At the transition-state theory on HSE06-D3(BJ)//r²SCAN+rVV10 level, the reaction NH3(g) → NH2* + H* (dissociative adsorption; NH2 goes to the Si atom and H to the Ge atom) at the two atoms of one dimer (bare Si and bare Ge) on H-terminated Si(001)-(2×1) except at the reaction site (surface supercell of 2.36 nm²) (remark: r2SCAN+rVV10 missed its lab check on barriers) shows a log10(k/s⁻¹) from the adsorbed state at 1000 °C of 9.2.
According to harmonic transition-state theory on r²SCAN+rVV10//rev-vdW-DF2, the bond scission of adsorbed CH₃C(CH₂)CHC(CH₃)CH₂O that gives CH₃C(CH)CHC(CH₃)CH₂O* and H* on ruthenium (0001) (remark: the same calculation in rev-vdW-DF2 missed its lab check on barriers) has a decadic logarithm of the forward rate coefficient in s⁻¹ at 200 °C of 10.1, a decadic logarithm of the forward rate coefficient in s⁻¹ at 300 °C of 10.7, a decadic logarithm of the forward rate coefficient in s⁻¹ at 400 °C of 11.2 and a log10 of the backward rate constant in site⁻¹ s⁻¹ at 300 °C and unit coverages of 4.7.
At the PBEsol on r²SCAN geometries level, a Ni_Ti center in TiB₂ in P6/mmm (chemical-potential range limited by precipitation of the pure elements or by vacancies forming spontaneously, without other compounds as competing phases) (remark: not checked against measurements; may not be converged with the cell's size) shows a solution energy of Ni under Ti-rich conditions, relative to bulk Ni of 4.69 eV and a solution energy of Ni under B-rich conditions, relative to bulk Ni of 1.30 eV.
According to PBEsol (partly with r²SCAN force constants) + T-matrix and Boltzmann transport, F on O's site in β-Ga2O3 in C2/m (threefold (two octahedral Ga neighbors) O site, charge +1, no free-carrier scattering, averaged over directions) (remark: the same calculation in r2SCAN missed its lab check on dopants that give free carriers; the defect's scattering is probably a little low) has a defect concentration for a 10% reduction in lattice thermal conductivity at 300 K of 2e+20 cm^-3.
According to PBE0-D3(BJ), the gas-phase reaction Be(OtBu)2 → Be(OH)(OtBu) + Me2C=CH2 (remark: not checked against measurements) has an enthalpy of reaction at 298 K of 64.2 kJ/mol and an entropy of reaction at 298 K and 1 bar of 190 J/(mol K).
At the optB88-vdW//r²SCAN+rVV10 level, an inhibitor layer of aniline (bound by aniline → aniline*) on amorphous Al₂O₃ surface with 7.2 F atoms per nm² (supercell area of 1.11 nm²) (remark: r2SCAN+rVV10 missed its lab check on layers' densities and losses; one more molecule would fit; one patch of a glass that a learned potential made; the slab has a lower form) shows a stepwise reaction energy per added molecule for a coverage increase from 0 to 0.9 molecules/nm² of -2.10 eV and a stepwise reaction energy per added molecule for a coverage increase from 0.9 to 1.8 molecules/nm² of -1.21 eV.
According to ωB97M-V/SMD//B3LYP-D4 with 12 explicit outer waters plus a DLPNO-CCSD(T) correction found without them, the aqueous equilibrium C8H6O4 ⇌ C8H5O4⁻ + H⁺ (ligand, in any protonation state: phthalate) (remark: the method's mean absolute error on like measurements is 1.0 log units) has a dissociation constant (pKa, 25 °C) of 3.2.
According to rev-vdW-DF2, a single Ru adatom on bare RuAl(110) (remark: the same calculation in r2SCAN+rVV10 missed its lab check on metal adatoms; functionals disagree on its spin) has an adsorption energy relative to the free atom (negative = bound) of -5.593 eV.
At the HSE06-D3(BJ)//r²SCAN+rVV10 level, the reaction H(g) + H* → H2(g) (abstraction by a radical) at a surface Si atom on Si(001)-(2×1):H with a single P atom directly beneath the reaction site (surface supercell of 2.36 nm²) (remark: not checked against measurements) shows a desorption energy E_des (gaseous product) of 0.08 eV.
At the HSE06 ΔSCF on r²SCAN+rVV10 geometries level, a Si atom (in ClHSi; bonded to H and Cl, and to 2 N of the surface) of the adsorbed product of the step N-H* + N-SiHCl2* → (N)2SiHCl* + HCl (earlier: SiHCl3 binds at N-H and loses Cl as HCl) on β-Si₃N₄(0001) slab terminated by 6.0 NH₂ and 6.0 NH per square nanometer of surface (at a coverage of 0.67/nm²) (remark: its lab check passed, but had no case like this; the product may have lower forms) shows an E_B(Si 2p3/2) (adsorbate-free surface E_vac = 0, calibrated to one experimental line) of 105.51 eV and a Si 2p3/2 binding energy shift relative to the substrate peak of 0.83 eV.
According to ωB97M-V//PBE0-D3(BJ), the gas-phase reaction Ru(EtCp)(dmpd) + HF → Ru(EtCp)F + Hdmpd (dmpd: 2,4-dimethylpentadienyl) (remark: not checked against measurements; unsure, as CCSD(T) disagrees) has an enthalpy of reaction at 298 K of 161.2 kJ/mol, a reaction free energy at 298 K and 1 bar of 133 kJ/mol, a reaction free energy at 500 K and 1 bar of 116 kJ/mol and a reaction free energy at 700 K and 1 bar of 100 kJ/mol.
At the LDA on r²SCAN+rVV10 geometries level, the 3-cation-layer brookite TiO₂(001) slab in vacuum (indices defined for lattice constants 9.2, 5.4, 5.1 Å, nothing adsorbed) (remark: not checked against measurements; it may have no barrier to the lower form; these methods wrongly put other TiO2 phases below rutile; only metastable) shows an energy with the rutile-structured bulk (P42/mnm) taken as zero of 712.2 meV per cation.
At the CCSD(T)//ωB97X-D3(BJ) level, the gas-phase dissociative electron attachment e⁻ + NbI4 → NbI3⁻ + I (remark: not checked against measurements; a large triples correction) shows a minimum energy thermochemically required for the reaction at 0 K of 0.27 eV.
According to r²SCAN-D4//PBE0-D3(BJ), the gas-phase reaction Al(iPr)3 + HF → Al(iPr)2F + C3H8 (remark: not checked against measurements; the reactants first form a complex; the barrier from the reactants' complex may be much higher) has a one-step activation enthalpy at 298 K relative to the separated reactants of -41.5 kJ/mol.
At the r²SCAN+rVV10 level, the etch step CCl4(g) → CCl3 (on 1 Ge) + Cl (on 1 Ge) (CCl4 breaking its C-Cl bond) on clean germanium (100) surface with buckled Ge-Ge dimers and p(2×2) periodicity (cell area 1.28 nm²) shows a chlorine-carbon distance in the transition-state geometry, for the bond that breaks of 2.28 Å and a lower bound on the imaginary frequency of the transition state of 224 cm⁻¹.
According to r²SCAN on r²SCAN+rVV10 geometries, a C atom (in C8H18MoN2; bonded to 3 H and C; one of 6 alike) of the adsorbed product of the step O-Mo(NtBu)2(NMe2)* + H → O-Mo(NtBu)2* + HNMe2 (earlier: Mo(NtBu)2(NMe2)2 binds at O-H and loses NMe2 as HNMe2) on low-cristobalite SiO₂ (101) facet terminated by single silanols at 4.9/nm² (at a coverage of 0.61/nm²) (remark: the product may have lower forms) has a Bader atomic charge q(C) in the electronic ground state of 0.00 e, an atoms-in-molecules (AIM) charge on C with the core vacancy present and its charge counted of -1.10 e, a core-hole-induced increase in the adsorbate's Bader electron count (overestimates CT) of 0.09 and a CLS_max − CLS_min for C 1s over like atoms (initial state) of 0.28 eV.
According to binary-encounter-Bethe (BEB) theory on Hartree-Fock orbitals with an ωB97M-V threshold, gaseous BCl(NMe2) (name: chloro(dimethylamido)boron) (remark: not checked against measurements) has a total electron-impact ionization cross section at 8 eV of 0.0354 Å², a total electron-impact ionization cross section at 10 eV of 0.309 Å², a total electron-impact ionization cross section at 12 eV of 0.696 Å², a total electron-impact ionization cross section at 15 eV of 1.69 Å², a total electron-impact ionization cross section at 20 eV of 4.29 Å² and a total electron-impact ionization cross section at 30 eV of 8.26 Å².
At the r²SCAN + T-matrix and Boltzmann transport level, a Li_Sn center in rutile SnO₂ (direction-averaged, q = -3, n_def = 1e20 cm⁻³, carrier-phonon scattering not included) (remark: this method missed its lab check on dopants that give free carriers; the defect's scattering is probably a little low) shows a thermal conductivity (lattice part, 200 K) of 43.0 W m-1 K-1, a thermal conductivity (lattice part, 400 K) of 23.6 W m-1 K-1 and a thermal conductivity (lattice part, 600 K) of 16.5 W m-1 K-1.
At the r²SCAN+rVV10 level, an isolated slab with 8 metal-atom layers built from bulk P21/c Hf₀.₅Zr₀.₅O₂ in the (001) orientation (alternately stacked hafnium and zirconium planes, uncoated) (remark: not checked against measurements) shows a mean QTAIM charge of the cations in cation plane 7 from the surface with the higher vacuum level of 2.66 e and a mean QTAIM charge of the cations in cation plane 8 from the surface with the higher vacuum level of 2.59 e.
According to hybrid DFT (HSE06), a Pᵢ center in rutile GeO₂ (remark: a lower state may be missing; an unsure finite-size correction; the host's gap may be too narrow; this method missed its lab check) has a transition level (5+/3+) above E_v of 2.16 eV and a transition level (5+/3+) below E_c of 1.65 eV.
At the hybrid DFT (HSE06) level, a Nbᵢ center in diamond cubic Si in Fd3̄m (charge +2, spin 3/2, about Td symmetry, nucleus: Si with 4 Si at 2.35 to 2.36 Å, 6.1 Å from the atom with the most spin, mean of 24 alike) (remark: sensitive to the k-mesh) shows a site spin magnetisation (Voronoi-cell integration) of 0.007 electrons, a PAW-sphere s spin population of the atom of 0.001 electrons and an integrated p spin density inside the atomic PAW sphere of 0.002 electrons.
At the r²SCAN with semicore states level, an In atom (bonded to 5 O at 2.07 to 2.22 Å) in low-density amorphous InGaZnO₄ (5.53 g/cm³) (quenched structure 3, no defects) (remark: such values missed their lab check, which had only other elements; a learned potential made the glass) shows a ¹¹⁵In C_Q of -130 MHz.
At the HSE06 on r²SCAN geometries level, interstitial H at the Si core of the basal 30° Shockley partial in SiC in P63mc (4H polytype, Burgers vector 1/3⟨1-100⟩, line along ⟨11-20⟩, glide plane (0001), core structure: glide set, with its core atoms paired along the line, one defect per 12.3 Å of line) (remark: not checked against measurements) shows a stable q (core site, E_F − E_V = E_g/2) of 1 e, a ground-state charge of the defect in bulk material away from the dislocation, E_F at the middle of the band gap of 1 e, a Fermi level above the bulk VBM at which the defect at the core changes between charge states +1 and -1 of 2.34 eV and an ε(+1/-1) − E_VBM in the bulk of 1.77 eV.
According to LAK ΔSCF on r²SCAN geometries, a Si atom (bonded to 3 O at 1.62 to 1.67 Å and 1 Si at 2.49 Å; 1.3 Å from the defect's centre; 2.9 Å into the amorphous SiO2 from the electrode's outer plane) at an O vacancy (3.8 Å into the amorphous SiO2 from the electrode's outer plane) in a stack of sandwich of non-crystalline SiO₂ between ruthenium (0001) slabs enriched in oxygen by 1.1 atoms per nm² (remark: atoms' shifts narrowly missed their lab check; one small model of the interface; the oxide's binding energies are probably too high) has a Si 2p XPS peak position in binding energy (E_F = 0, calibrated to one measured peak) of 101.67 eV.
At the HSE06 on r²SCAN+rVV10 geometries level, Gd-doped, O-deficient tetragonal Hf₀.₅Zr₀.₅O₂ (P42/nmc) with Gd on 6.25% of cation sites and compensating vacancies on 1.56% of O sites (epitaxially strained to the (111) plane of the polar phase at -3% biaxial strain, in its own lowest-energy orientation, single Hf₁₅Zr₁₅Gd₂O₆₃ SQS) (remark: not checked against measurements; the tetragonal cell is distorted, and is tetragonal only on average; 4f levels left out) shows a shift of the highest occupied level from its position in the polar Pca2_1 film, using anion alignment of -0.04 eV and a conduction band edge relative to that of the polar Pca21 film, with levels aligned at the anions of 0.83 eV.
According to optB88-vdW//rev-vdW-DF2, the bond scission of adsorbed CH₃CH₂C(O)CHCHC that gives CH₃CHC(O)CHCHC* and H* on rhodium (211) (remark: not checked against measurements) has a reaction energy E_rxn, non-interacting separate adsorbates of -0.05 eV.
At the ωB97M-V//ωB97X-D3(BJ) level, the gas-phase dissociation HCOOMe⁻ (in loosely held pieces) → CH3OCO⁻ + H (parent molecule: methyl formate) (remark: not checked against measurements; the ion is at best metastable) shows an E_diss at 0 K of 2.64 eV.
According to r²SCAN + a Boltzmann size-effect model, Li2PtGa in F-43m ((111) top surface, current in that plane and perpendicular to [10-1], single crystal with fully diffuse surfaces) (remark: not checked against measurements; its bulk resistivity comes from a calculation that missed its lab check) has a 295 K resistivity of a 5 nm-thick film of 16.0 μΩ-cm, a 295 K resistivity of a 10 nm-thick film of 12.3 μΩ-cm and a 295 K resistivity of a 20 nm-thick film of 10.4 μΩ-cm.
At the CCSD(T)//ωB97X-D3(BJ) level, Br atom loss from gaseous GeClBr₃ to form GeClBr₂ (remark: not checked against measurements) shows a bond cleavage energy at 0 K of 3.13 eV.
At the optB88-vdW//rev-vdW-DF2 level, the bond scission of adsorbed MoO₂(C₂H₅)Br that gives MoO₂(C₂H₄)Br* and H* on molybdenum (110) (remark: this method puts whole depositions too far uphill) shows a reaction energy E_rxn, non-interacting separate adsorbates of -0.51 eV.
According to PBEsol on rescaled r²SCAN geometries, one additional F atom incorporated in an amorphous Mo₂C matrix (averaged over supercells, no ZPE correction) (remark: not checked against measurements; an unconverged hop may be higher; for H in metallic glasses such barriers are mostly above the measured ones; a learned potential made the glass) has an energy barrier to permeation per permeating atom measured from gas-phase F₂ of 0.53 eV.
At the LAK on r²SCAN geometries level, a Ga atom (bonded to 4 O; 3.46 Å from the defect) at interstitial H (charge +1; as a hydroxyl; nearest metals Zn at 2.4 Å, Zn at 2.4 Å, In at 2.7 Å, In at 3.4 Å and Ga at 3.5 Å) in amorphous mixed oxide of indium, gallium and zinc in the atomic proportions 2:2:1 (remark: such values missed their lab check; a learned potential made the glass) shows a gallium-71 quadrupolar coupling C_Q of -21.4 MHz.